Bi2Se2Te (R3m), sheet, 2 layers
functional: HSE06+D3
remark: doubtful
ionization energy: 5.25 eV